Within HSE06, neutral antisite Cu on the Au sublattice (next to 2 Cu and 6 Sn) in Au2CuSn3 (P312) (36-atom supercell, elemental reference states) (remark: doubtful: it includes the strain energy of another functional's geometry) is found to have an E_form of 0.26 eV.
Within HSE06, a neutral C vacancy in CrFe2GaC (P4/mmm) (30-atom supercell, elemental reference states) (remark: doubtful: it includes the strain energy of another functional's geometry) is found to have an E_form of -0.55 eV.
A neutral Cu vacancy in CuZn2GaSe4 (R3m) (32-atom supercell, elemental reference states) was studied in BEEF-vdW (remark: doubtful: it includes the strain energy of another functional's geometry), where its E_form equals 0.18 eV.
Within HSE06, a neutral Al vacancy in MgGa6Al (P4/mmm) (32-atom cell, from the pure elements) (remark: doubtful: it includes the strain energy of another functional's geometry) is found to have an E_form of -0.13 eV.
Within vdW-DF-cx, a neutral Al vacancy (next to 4 Co and 4 Ni) in Co2NiAl3 (P4/mmm) (24-atom supercell, elemental reference states) (remark: doubtful: it includes the strain energy of another functional's geometry) is found to have an E_form of 2.84 eV.
Within vdW-DF2, neutral interstitial In in In2NP (Pmm2) (24-atom supercell, elemental reference states) (remark: doubtful: it includes the strain energy of another functional's geometry) is found to have an E_form of 4.01 eV.
Within r2SCAN+SOC, a neutral Ga vacancy (site 1 of 3) in Sc4PdGa3 (Pmm2) (32-atom supercell, elemental reference states) is found to have an E_form of 2.12 eV.
A neutral Cu vacancy (next to 2 Al, 4 Cu and 5 Pt) in Pt4Cu3Al3 (P1) (30-atom supercell, elemental reference states) was studied in r²SCAN, where its E_form equals 1.23 eV.
A neutral O vacancy (next to 4 Zn) in MgZn5O6 (P2) (24-atom supercell, elemental reference states) was studied in PBEsol+D3(BJ) (remark: doubtful: it includes the strain energy of another functional's geometry), where its E_form equals 4.33 eV.
A neutral Ni vacancy (next to 6 Sn and 3 Y) in YNiSn (P31m) (27-atom cell, from the pure elements) was studied in r2SCAN+rVV10, where its E_form equals 1.37 eV.
A neutral Co vacancy in Sc4RuCo (I422) (24-atom supercell, elemental reference states) was studied in HSE06 (remark: doubtful: it includes the strain energy of another functional's geometry), where its E_form equals 0.87 eV.
Neutral antisite S on the Pd sublattice in PdSnS (P213) (24-atom supercell, elemental reference states) was studied in TPSS, where its E_form equals 0.99 eV.
Within HSE06, a neutral La vacancy (next to 1 Ir, 2 Pd and 3 Te) in La4IrPdTe2 (P2/m) (32-atom supercell, elemental reference states) (remark: doubtful: it includes the strain energy of another functional's geometry) is found to have an E_form of 3.33 eV.
A neutral Ga vacancy in Sc3Ga (Pm-3m) (32-atom cell, Sc-rich) was studied in GAM (remark: doubtful: it includes the strain energy of another functional's geometry), where its E_form equals 3.14 eV.
Within vdW-DF-cx, a neutral S vacancy (site 4 of 4) in Mg2Zn3S4Se (Cm) (30-atom cell, from the pure elements) (remark: doubtful: it includes the strain energy of another functional's geometry) is found to have an E_form of 4.07 eV.
Neutral interstitial O in Lu2O2Se (P63/mmc) (30-atom supercell, elemental reference states) was studied in r²SCAN, where its E_form equals -0.17 eV.
Within AM05, a neutral Sc vacancy (13-fold site) in Sc9Al3N2 (P-3m1) (28-atom supercell, elemental reference states) (remark: doubtful: it includes the strain energy of another functional's geometry) is found to have an E_form of 2.49 eV.
Within LDA, neutral interstitial Li in HfNbPtS6 (P3m1) (36-atom supercell, elemental reference states) (remark: doubtful: it includes the strain energy of another functional's geometry) is found to have an E_form of -2.16 eV.
A neutral Cu vacancy in Ag2CuSn (P4/mmm) (32-atom supercell, elemental reference states) was studied in r²SCAN, where its E_form equals 0.01 eV.
A neutral Cd vacancy (site 4 of 5) in Cd5HgSeTe5 (P3m1) (36-atom cell, from the pure elements) was studied in LDA (remark: doubtful: it includes the strain energy of another functional's geometry), where its E_form equals 2.66 eV.
Within r²SCAN, neutral interstitial Li in K3NaP2O6F2 (P-3m1) (28-atom supercell, elemental reference states) is found to have an E_form of 2.05 eV.
Within TPSS, a neutral Ra vacancy in LiRaAgAs2 (I-4m2) (25-atom supercell, elemental reference states) (remark: doubtful: it includes the strain energy of another functional's geometry) is found to have an E_form of 3.18 eV.
A neutral C vacancy (site 3 of 3) in Nb2Ti3C5 (R-3m) (40-atom supercell, elemental reference states) was studied in HSE06 (remark: doubtful: it includes the strain energy of another functional's geometry), where its E_form equals 0.82 eV.
A neutral Bi vacancy (site 1 of 4) in Ca4Ag3Bi8 (P-4m2) (30-atom supercell, elemental reference states) was studied in PBEsol, where its E_form equals 0.64 eV.
A neutral Ga vacancy in MgPd2Ga (P4/mmm) (32-atom supercell, elemental reference states) was studied in BEEF-vdW (remark: doubtful: it includes the strain energy of another functional's geometry), where its E_form equals 1.50 eV.
Within LDA, a neutral Si vacancy (10-fold site) in ZrNi3Ge2Si2 (Pm) (32-atom cell, from the pure elements) (remark: doubtful: it includes the strain energy of another functional's geometry) is found to have an E_form of 0.68 eV.
Within PBEsol, a neutral Pt vacancy in Fe2PtNi (I4/mmm) (32-atom supercell, elemental reference states) is found to have an E_form of 2.92 eV.
A neutral Al vacancy in TlAlF4 (C2/c) (24-atom supercell, elemental reference states) was studied in r2SCAN+rVV10, where its E_form equals 12.51 eV.
Neutral antisite Ni on the Ge sublattice (4-fold site) in Ba2Pt4NiGe3 (P-4m2) (30-atom supercell, elemental reference states) was studied in LDA (remark: doubtful: it includes the strain energy of another functional's geometry), where its E_form equals 1.77 eV.
Within SG4, a neutral Zr vacancy (15-fold site) in Zr2PdGe2 (C2/m) (30-atom supercell, elemental reference states) (remark: doubtful: it includes the strain energy of another functional's geometry) is found to have an E_form of 3.89 eV.
Neutral antisite Au on the vanadium sublattice in Ti5VAu2 (P-4m2) (32-atom supercell, elemental reference states) was studied in vdW-DF-C09 (remark: doubtful: it includes the strain energy of another functional's geometry), where its E_form equals -0.36 eV.
A neutral N vacancy (site 2 of 4) in Zr4NbCN4 (R3m) (30-atom supercell, elemental reference states) was studied in r²SCAN, where its E_form equals 3.55 eV.